Simulation summary

* harmunite (calcium ferrite): Meep, on r²SCAN+U with the gap of HSE06 wire-grid extinction ratio at 365 nm 2.6 dB, wire-grid transmittance at 365 nm 92 %
* bunsenite (nickel(II) oxide): Meep, on r²SCAN+U with the gap of HSE06 wire-grid extinction ratio at 365 nm 0.1 dB, wire-grid transmittance at 365 nm 96 %
* RbCr3S5 (C2/m): Meep, on r²SCAN with the gap of HSE06 wire-grid extinction ratio at 365 nm 18.7 dB, wire-grid transmittance at 365 nm 72 %
* Y4TlS2 (Cmcm, No. 63): Meep, on r²SCAN wire-grid extinction ratio at 365 nm 18.0 dB, wire-grid transmittance at 365 nm 64 %
* Ba2Al3Ge (Pmm2, No. 25): Meep, on r²SCAN wire-grid extinction ratio at 365 nm 26.5 dB, wire-grid transmittance at 365 nm 65 %
* LiGaGe (P63mc, No. 186): Meep, on r²SCAN wire-grid extinction ratio at 365 nm 42.4 dB, wire-grid transmittance at 365 nm 65 %
* MnP-type ruthenium monophosphide: Meep, on r²SCAN wire-grid extinction ratio at 365 nm 37.2 dB, wire-grid transmittance at 365 nm 63 %
* Co2GeAs (P21/c, No. 14), gap: HSE06, wavelength: 365, period: 100, width: 30, height: 150: Meep, on PBEsol wire-grid extinction ratio at 365 nm 38.1 dB, wire-grid transmittance at 365 nm 63 %
* Gd2Mo2O7 (I41/a): Meep, on r²SCAN+U with the gap of HSE06 wire-grid extinction ratio at 365 nm 0.9 dB, wire-grid transmittance at 365 nm 94 %
* BaAuSi (P213, No. 198): Meep, on r²SCAN wire-grid extinction ratio at 365 nm 25.8 dB, wire-grid transmittance at 365 nm 66 %
* NbPt2 (Immm, No. 71): Meep, on r²SCAN wire-grid extinction ratio at 365 nm 42.7 dB, wire-grid transmittance at 365 nm 63 %
* Y2Os3B5 (C2): Meep, on r²SCAN wire-grid extinction ratio at 365 nm 32.2 dB, wire-grid transmittance at 365 nm 64 %
* ScPt2Si (Cmcm, No. 63): Meep, on r²SCAN wire-grid extinction ratio at 365 nm 30.6 dB, wire-grid transmittance at 365 nm 65 %
* ordered In0.25Ga0.75Sb (P-43m, No. 215): Meep, on r²SCAN+rVV10 with the gap of HSE06 wire-grid extinction ratio at 365 nm 37.9 dB, wire-grid transmittance at 365 nm 59 %
* Mn2Ir (Cmcm, No. 63): Meep, on r²SCAN wire-grid extinction ratio at 365 nm 37.2 dB, wire-grid transmittance at 365 nm 67 %
* AgSn2Te3 (P-3m1, No. 164): Meep, on r²SCAN wire-grid extinction ratio at 365 nm 31.4 dB, wire-grid transmittance at 365 nm 74 %
* Co2AlSi (Fm-3m, No. 225): Meep, on r²SCAN wire-grid extinction ratio at 365 nm 26.4 dB, wire-grid transmittance at 365 nm 65 %
* LaCdGa (P63/mmc, No. 194): Meep, on r²SCAN wire-grid extinction ratio at 365 nm 25.0 dB, wire-grid transmittance at 365 nm 65 %
* YV3Co3Sn6 (P6mm, No. 183), gap: HSE06, wavelength: 365, period: 100, width: 30, height: 150: Meep, on r²SCAN wire-grid extinction ratio at 365 nm 39.4 dB, wire-grid transmittance at 365 nm 63 %
* SrPd2Sn4 (Cmcm, No. 63): Meep, on r²SCAN+rVV10 wire-grid extinction ratio at 365 nm 26.4 dB, wire-grid transmittance at 365 nm 67 %
* orthorhombic silver selenide: Meep, on r²SCAN wire-grid extinction ratio at 365 nm 25.7 dB, wire-grid transmittance at 365 nm 66 %
* Hf3AlC2 MAX phase: Meep, on r²SCAN wire-grid extinction ratio at 365 nm 28.6 dB, wire-grid transmittance at 365 nm 65 %
* Heusler Co2HfSn (Fm-3m, No. 225): Meep, on r²SCAN wire-grid extinction ratio at 365 nm 51.1 dB, wire-grid transmittance at 365 nm 59 %